| formula | space group | theory | modulus of rigidity [GPa] | elastic modulus [GPa] | lab value |
|---|---|---|---|---|---|
| inverse spinel Mg2SnO4 | Imma | r²SCAN | 75 | 192 | - |
| CoNi | Pmma | PBEsol | 110 | 286 | CoNi (fcc, Fm-3m): shear modulus 69.6 GPa, Young's modulus 183.4 GPa (tensile test) |
| Ti4SiN3 | P6_3/mmc | r²SCAN | 151 | 371 | - |
| Zr13Be4B22 | P-6 | r²SCAN | 218 | 493 | - |
| YBiHf2O8 | P2 | r²SCAN | 56 | 145 | - |
| TiTaC | Imma | r²SCAN | 70 | 188 | - |
| Hf2OsZn | P4/mmm | r²SCAN | 93 | 237 | - |
| ZrTaN2 | P6_3/mmc | r²SCAN | 146 | 377 | - |
| PbMg2O4 | P4122 | r²SCAN | 63 | 163 | - |
| HfMoB2 | Amm2 | r²SCAN | 200 | 476 | - |
| Ca2Bi2O7 | Imma | r²SCAN | 69 | 174 | - |
| Ca2PbHfO6 | P2_1/m | PBEsol | 74 | 190 | - |
| Zr18Mo8B3 | C2/m | PBEsol | 43 | 116 | - |
| Fe2Co6H | Fm-3m | r²SCAN | 78 | 206 | - |
| K2La2ZrO6 | Cmcm | r²SCAN | 25 | 65 | - |
| Ti6Sn2N | Fm-3m | r²SCAN | 39 | 106 | - |
| DyAl2Si | Cmcm | r²SCAN | 54 | 135 | - |
| MoNiP | P-62m | r²SCAN | 101 | 267 | - |
| Mg3Al2SnTe8 | P-4 | r²SCAN+rVV10 | 15 | 38 | - |
| KTaO3 | R-3 | r²SCAN | 37 | 97 | KTaO3 (Pm-3m): shear modulus 124 GPa, Young's modulus 316 GPa |
| ordered Sn0.875Ge0.125O2 | Immm | r²SCAN | 101 | 261 | - |
| TiTa2GeCN | P63mc | r²SCAN | 115 | 296 | - |
| InZrTe | P4/nmm | r²SCAN | 49 | 124 | - |
| Zr2W3Al | P6_3/mmc | r²SCAN | 76 | 200 | - |
| YGa2 | P4_2/mmc | r²SCAN | 60 | 145 | - |
| BiGaGe7O18 | P-1 | r²SCAN | 127 | 321 | - |
| Ga2Ti2O7 | I4/m | r²SCAN | 80 | 207 | - |
| Na5Mg6Zn4Al5S20 | Pc | r²SCAN | 20 | 53 | - |
| LiBaN | P6_3/mmc | r²SCAN | 19 | 52 | - |
| Ta2Cr3Ge | P6_3/mmc | r²SCAN | 137 | 346 | - |
| MgTa4N3 | R-3m | r²SCAN | 143 | 363 | - |
| Hf2AlN | R-3m | r²SCAN | 96 | 240 | - |